Calculated properties

CGe$_{2}$Pb [P3m1, No. 156] by rev-vdW-DF2 → cell parameter a 3.243 Å, lattice parameter c 8.841 Å, density 7.518 g/cm3, average distance from each atom to its closest neighbor 2.215 Å, shortest bond length from Pb to its first coordination sphere 2.896 Å, maximum first-shell Pb–neighbour separation r$_{max}$ 3.243 Å
As$_{2}$GeS$_{2}$Te$_{2}$ [Imm2, No. 44], pressure: 2 GPa by r2SCAN → cell parameter a 5.372 Å, unit cell dimension b 5.641 Å, lattice parameter c 11.14 Å, density 5.332 g/cm3, average distance from each atom to its closest neighbor 2.424 Å, shortest bond length from Ge to its first coordination sphere 2.227 Å